When Pt substituting for Mo at the MoSi$_{2}$(110)/Si(111) interface (at a coverage of 1.95 × 10¹⁴ atoms cm⁻²) is calculated with HSE06 hybrid DFT (remark: another sort of site lies lower; a nearly equal site gives another shift; the contact is strongly strained; this method puts another site lower; a lone dopant may differ; an idealized interface; the same calculation in r2SCAN failed its lab check), the segregation energy (from the interior of MoSi2) is -1.81 eV.

When Bi impurity on a mixed (Ge,Si) site at the interface between CoSi$_{2}$(001) and Si$_{0.5}$Ge$_{0.5}$(001) (at a coverage of 0.81 × 10¹⁴ atoms cm⁻²) is calculated with r2SCAN meta-GGA (remark: the contact is strongly strained; an idealized interface; this method failed its lab check), the segregation energy (from the interior of Si0.5Ge0.5) is -0.39 eV and the segregation energy (from the interior of CoSi2) is -1.46 eV.

We ran r2SCAN meta-GGA on Ti substituting for W at the WSi$_{2}$(110)/Si(001) interface (at a coverage of 1.12 × 10¹⁴ atoms cm⁻²) (remark: another sort of site lies lower; an idealized interface; this method failed its lab check) and found that its segregation energy (from the interior of WSi2) is -0.12 eV and its shift of the electron barrier (doped less clean) is -0.01 eV.

When an interfacial N_Ge or N_Si defect in the Ge/Si(001) heterostructure (at a coverage of 1.69 × 10¹⁴ atoms cm⁻²) is calculated with HSE06 hybrid DFT (remark: another sort of site lies lower), the segregation energy (from the interior of Si) is -0.04 eV, the segregation energy (from the interior of Ge) is -0.48 eV and the partition energy (inside Ge less inside Si) is 0.44 eV.

We ran HSE06 hybrid DFT on Ge in place of Si at the interface of PtSi(001) on Si(001) (0.84×10¹⁴ per cm²) (remark: an idealized interface; the same calculation in r2SCAN failed its lab check) and found that its segregation energy (from the interior of Si) is -0.14 eV, its segregation energy (from the interior of PtSi) is -0.55 eV, its partition energy (inside PtSi less inside Si) is 0.41 eV and its shift of the electron barrier (doped less clean) is -0.02 eV.

We ran r2SCAN meta-GGA on interstitial Cu at the In$_{0.5}$Al$_{0.5}$As/In$_{0.5}$Ga$_{0.5}$As(001) interface (at a coverage of 1.44 × 10¹⁴ atoms cm⁻²) and found that its segregation energy (from the interior of In0.5Ga0.5As) is 0.06 eV, its segregation energy (from the interior of In0.5Al0.5As) is -0.02 eV and its partition energy (inside In0.5Al0.5As less inside In0.5Ga0.5As) is 0.08 eV.

When Te-doped MoSi$_{2}$(110)/Si(111) interface (Te on Si site) (at a coverage of 1.95 × 10¹⁴ atoms cm⁻²) is calculated with r2SCAN meta-GGA (remark: the contact is strongly strained; a lone dopant may differ; an idealized interface; this method failed its lab check), the segregation energy (from the interior of Si) is -1.73 eV and the segregation energy (from the interior of MoSi2) is -3.52 eV.

When S in place of Si at the interface of TiN(001) on Si(001) (1.35×10¹⁴ per cm²) is calculated with HSE06 hybrid DFT (remark: a lone dopant may differ; an idealized interface; the same calculation in r2SCAN failed its lab check), the segregation energy (from the interior of Si) is -3.41 eV.

When Si→Sn substitution at the PtSi(001)/Si(001) junction interface (at a coverage of 0.84 × 10¹⁴ atoms cm⁻²) is calculated with HSE06 hybrid DFT (remark: an idealized interface; the same calculation in r2SCAN failed its lab check), the segregation energy (from the interior of Si) is -0.84 eV, the segregation energy (from the interior of PtSi) is -1.02 eV, the partition energy (inside PtSi less inside Si) is 0.18 eV and the shift of the electron barrier (doped less clean) is -0.02 eV.